Computed values

hydroxylated wurtzite ZnO(0001) with 5.6 bridging OH/nm², reaction O-H* + O-Zn(OH)* → (O)2Zn* + H2O (condensation; following O-H* + ZnMe2 → O-ZnMe* + CH4 and then O-ZnMe* + H2O → O-Zn(OH)* + CH4; the grafted Zn is bonded to one O and one OH of the surface), in-plane supercell area 1.08 nm²; transition-state theory on r2SCAN+rVV10 (remark: not checked against measurements; may be largely strain; the polar slab has an unscreened field; the products lie above the transition state); log10 of the rate constant in s⁻¹ at 100 °C -3.5; log10 of the rate constant in s⁻¹ at 200 °C -0.2; log10 of the rate constant in s⁻¹ at 300 °C 2.0; log10 of the rate constant in s⁻¹ at 400 °C 3.5
a-SiO2 with 2.1 OSiMe3/nm² and 2.1 OH/nm², etch step (*O)3Si(OH) + HF(g) + NH3(g) → (*O)3SiF + H2O(g) + NH3(g) (HF replacing OH, with NH3 as the proton's relay), reaction site: Si, initial bonds to O: 1.60, 1.61, 1.62 and 1.65 Å, bond broken: 1.62 Å, cell area: 1.45 nm²; transition-state theory on HSE06-D3(BJ)//r2SCAN+rVV10 (remark: r2SCAN+rVV10 missed its lab check on barriers; a proton is already shared or passed in the adsorbed state; one patch of a glass that a learned potential made; one site of one small amorphous model; the products lie above the transition state); log10(k/s⁻¹) for barrier crossing from the adsorbed state at 25 °C -5.6; log10(k/s⁻¹) for barrier crossing from the adsorbed state at 250 °C 2.2; log10(k/s⁻¹) for barrier crossing from the adsorbed state at 600 °C 6.4
OH-terminated α-Al2O3(0001) with a bridging-OH coverage of 15.3 per nm², reaction O-AlMe(OiPr)* + O3 → O-AlMe(OCMe2-OOOH)* (oxidant's insertion; following O-H* + AlMe2(OiPr) → O-AlMe(OiPr)* + CH4; the grafted Al is bonded to one O and one OH of the surface), in-plane supercell area 1.37 nm²; transition-state theory on r2SCAN+rVV10 (remark: not checked against measurements; a barrierless path may exist; a higher saddle may lie on the way; a lower path may exist; a spin crossing wasn't calculated; an electron probably moves on adsorption; its electronic state is in doubt; one determinant describes ozone poorly; the surface has already gained unpaired spins); log10(k/s⁻¹) from the adsorbed state at 100 °C 1.7; log10(k/s⁻¹) from the adsorbed state at 200 °C 4.1; log10(k/s⁻¹) from the adsorbed state at 300 °C 5.6; log10(k/s⁻¹) from the adsorbed state at 400 °C 6.7
β-Si3N4(0001) with respective NH2 and NH surface densities of 6.0 and 6.0 nm⁻², reaction N-ZrCl2(NH2)* + NH3 → N-ZrCl(NH2)2* + HCl (co-reactant's ligand exchange; following N-H* + ZrCl4 → N-ZrCl3* + HCl and then N-ZrCl3* + NH3 → N-ZrCl2(NH2)* + HCl; the grafted Zr is bonded to one N and three NH2 of the surface), A_cell = 1.50 nm²; transition-state theory on r2SCAN+rVV10 (remark: this method missed its lab check on barriers; the products lie above the transition state); log10(k/s⁻¹) from the adsorbed state at 300 °C 3.3; log10(k/s⁻¹) from the adsorbed state at 400 °C 4.4
Si0.5Ge0.5(100), with OH on each dimer's Si and H on its Ge, on alternate sides of the row, reaction O-H* + InMe3 → O-InMe2* + CH4 (first ligand exchange), in-plane supercell area 1.22 nm²; transition-state theory on HSE06-D3(BJ)//r2SCAN+rVV10 (remark: r2SCAN+rVV10 missed its lab check on barriers; one random arrangement of the alloy); log10(k/s⁻¹) from the adsorbed state at 300 °C 6.6; log10(k/s⁻¹) from the adsorbed state at 400 °C 7.5
clean Si(001)-(2×1) surface, reaction SiH2Cl2(g) → SiHCl2* + H* (dissociative adsorption) at neighbouring atoms of two dimers in one row (bare Si and bare Si), in-plane supercell area 2.36 nm²; transition-state theory on HSE06-D3(BJ)//r2SCAN+rVV10 (remark: r2SCAN+rVV10 missed its lab check on barriers; the path was followed in a higher electronic state); log10(k/s⁻¹) from the adsorbed state at 400 °C 8.6; log10(k/s⁻¹) from the adsorbed state at 600 °C 9.4
otherwise chlorine-covered germanium (001)-(2×1) surface, reaction Br* + H* → HBr(g) (recombinative desorption) at the two atoms of one dimer (Ge-Br and Ge-H), in-plane supercell area 2.56 nm²; transition-state theory on rev-vdW-DF2//r2SCAN+rVV10 (remark: r2SCAN+rVV10 missed its lab check on barriers; the products lie above the transition state); log10 of the rate constant in s⁻¹ at 300 °C 2.3; log10 of the rate constant in s⁻¹ at 400 °C 3.9; log10 of the rate constant in s⁻¹ at 500 °C 5.1
otherwise clean c(4×4)α-reconstructed GaAs(001), reaction C(CH3)3* → H* + CH2C(CH3)2(g) (β-hydride elimination; the group's β H atom goes to a surface Ga atom that is two bonds from its site) at the two atoms of one dimer (Ga-C(CH3)3 and bare As), central dimer of the block, 1.28 nm² surface cell; transition-state theory on RPBE//r2SCAN+rVV10 (remark: not checked against measurements); log10 of the rate constant in s⁻¹ at 400 °C 0.4; log10 of the rate constant in s⁻¹ at 550 °C 2.7; log10 of the rate constant in s⁻¹ at 700 °C 4.4
hydroxylated monoclinic ZrO2 (001) with a bridging OH density of 7.5 nm⁻², reaction O-TiCl3* + H2O → O-TiCl2(OH)* + HCl (co-reactant's ligand exchange; following O-H* + TiCl4 → O-TiCl3* + HCl; the grafted Ti is bonded to two O and one OH of the surface), A_cell = 1.07 nm²; transition-state theory on rev-vdW-DF2//r2SCAN+rVV10 (remark: r2SCAN+rVV10 missed its lab check on barriers; a lower path may exist; the barrier may be largely the molecule's release from another site); log10(k/s⁻¹) from the adsorbed state at 400 °C 0.8
clean Ge(001)-(2×1) apart from the reaction site, reaction CH3* + H* → CH4(g) (recombinative desorption) at the two atoms of one dimer (Ge-CH3 and Sn-H), in-plane supercell area 2.56 nm²; transition-state theory on r2SCAN+rVV10 (remark: this method missed its lab check on barriers; the surface rearranged as it relaxed); log10 of the rate constant in s⁻¹ at 300 °C -2.2; log10 of the rate constant in s⁻¹ at 400 °C 0.1; log10 of the rate constant in s⁻¹ at 500 °C 1.9
H-terminated InN(000-1), reaction Al(CH3)3(g) + H* → Al(CH3)2* + CH4(g) (exchange with a surface group; the molecule's C atom bonds to the surface group's H atom, and the rest of the molecule stays on the surface) at a surface N atom, three out of four top-layer atoms carry H, 1.30 nm² simulation cell; transition-state theory on r2SCAN+rVV10 (remark: not checked against measurements); log10(k/s⁻¹) from the adsorbed state at 400 °C 3.2; log10(k/s⁻¹) from the adsorbed state at 550 °C 5.1; log10(k/s⁻¹) from the adsorbed state at 700 °C 6.5
hydroxylated beta-Ga2O3 (010) surface with 5.8 terminal and 5.8 bridging OH groups per square nanometre, reaction O-GaEt2* + N2O → O-GaEt(OEt)* + N2 (oxidant's insertion; following O-H* + GaEt3 → O-GaEt2* + C2H6; the grafted Ga is bonded to one O and one OH of the surface), in-plane supercell area 1.37 nm²; transition-state theory on rev-vdW-DF2//r2SCAN+rVV10 (remark: not checked against measurements); log10(k/s⁻¹) from the adsorbed state at 300 °C -3.0; log10(k/s⁻¹) from the adsorbed state at 400 °C -0.6
otherwise clean InP(111)A 2×2 surface, reaction H* + H* → H2(g) (recombinative desorption) at two bonded surface atoms (In-H and P-H), in-plane supercell area 1.80 nm²; transition-state theory on r2SCAN+rVV10 (remark: this method missed its lab check on barriers; a higher saddle may lie on the way); log10 of the rate constant in s⁻¹ at 400 °C 2.0; log10 of the rate constant in s⁻¹ at 550 °C 4.1; log10 of the rate constant in s⁻¹ at 700 °C 5.5
clean GaN(0001) with N adatoms, strained by −3.0% in its plane, reaction 2 N (adatoms) → N2(g) (desorption of a group V dimer) at two adatoms in neighbouring hollows (bare N and bare N), not counting the cost of moving one adatom there from the 2×2 pattern, 0.99 nm² cell; transition-state theory on rev-vdW-DF2//r2SCAN+rVV10 (remark: not checked against measurements; a spin crossing wasn't calculated; its electronic state is in doubt; the forward barrier counts from a state in which a bond has already changed); lg(k/s⁻¹), intermediate → TS, at 700 °C -0.7; lg(k/s⁻¹), intermediate → TS, at 900 °C 1.8; lg(k/s⁻¹), intermediate → TS, at 1100 °C 3.5
GaSb (110) surface, otherwise clean, reaction AsH2C(CH3)3(g) + Cl* → AsHC(CH3)3* + HCl(g) (exchange with a surface group; the molecule's H atom bonds to the surface group's Cl atom, and the rest of the molecule stays on the surface) at a surface Ga atom, H on an adjacent Sb, 1.58 nm² surface cell; transition-state theory on rev-vdW-DF2//r2SCAN+rVV10 (remark: not checked against measurements; the products lie above the transition state); log10(k/s⁻¹) from the adsorbed state at 400 °C 5.8; log10(k/s⁻¹) from the adsorbed state at 550 °C 7.3; log10(k/s⁻¹) from the adsorbed state at 700 °C 8.3
hydroxyl-terminated hexagonal La2O3(0001) with a surface OH density of 10.0 nm⁻², reaction O-H* + O-Ti(NMe2)3* → (O)2Ti(NMe2)2* + HNMe2 (later ligand exchange; following O-H* + Ti(NMe2)4 → O-Ti(NMe2)3* + HNMe2; the grafted Ti is bonded to one O and one OH of the surface), in-plane supercell area 1.20 nm²; transition-state theory on RPBE//r2SCAN+rVV10 (remark: r2SCAN+rVV10 missed its lab check on barriers); log10 of the rate constant in s⁻¹ at 100 °C 11.7; log10 of the rate constant in s⁻¹ at 200 °C 11.9; log10 of the rate constant in s⁻¹ at 300 °C 12.1; log10 of the rate constant in s⁻¹ at 400 °C 12.2
a-Si2N2O with coverages of 1.7 nm⁻² for NH2, 3.4 nm⁻² for OH and 3.4 nm⁻² for NH, etch step (*NH)2(*O)SiF + HCl(g) → (*NH)(*O)SiClF + *NH2 (HCl breaking the Si-N back bond), Si site with initial bond lengths Si–F 1.59 Å, Si–O 1.64 Å, Si–N 1.69 and 1.71 Å, 1.71 Å bond cleaved, 1.18 nm² cell; transition-state theory on r2SCAN+rVV10 (remark: this method missed its lab check on barriers; a higher saddle may lie on the way; a proton is already shared or passed in the adsorbed state; its edge-sharing tetrahedra may be unusually reactive; one patch of a glass that a learned potential made; one site of one small amorphous model; the saddle covers only a later part of the step; the surface is metastable, as it has a lower form); log10(k/s⁻¹) for barrier crossing from the adsorbed state at 25 °C -6.0; log10(k/s⁻¹) for barrier crossing from the adsorbed state at 250 °C 2.0; log10(k/s⁻¹) for barrier crossing from the adsorbed state at 600 °C 6.2
otherwise clean GaP(001)-2×4 with mixed dimers, reaction C2H5* + H* → C2H6(g) (recombinative desorption) at the two atoms of one dimer (Ga-C2H5 and P-H), 2.36 nm² cell; transition-state theory on rev-vdW-DF2//r2SCAN+rVV10 (remark: r2SCAN+rVV10 missed its lab check on barriers; a higher saddle may lie on the way; the surface rearranged as it relaxed); log₁₀(k/s⁻¹) for barrier crossing at 400 °C 2.0; log₁₀(k/s⁻¹) for barrier crossing at 550 °C 4.0; log₁₀(k/s⁻¹) for barrier crossing at 700 °C 5.4
pristine Co(0001) surface, reaction F* + SiMe3* → SiMe3F (ligand's removal by a reducing agent's fragment; following SiMe3F → SiMe3* + F*; the grafted Si is bonded to three Co of the surface), in-plane supercell area 0.84 nm²; transition-state theory on rev-vdW-DF2//r2SCAN+rVV10 (remark: not checked against measurements; a lower path may exist); log10 of the rate constant in s⁻¹ at 100 °C 0.7; log10 of the rate constant in s⁻¹ at 200 °C 3.3; log10 of the rate constant in s⁻¹ at 300 °C 4.9; log10 of the rate constant in s⁻¹ at 400 °C 6.1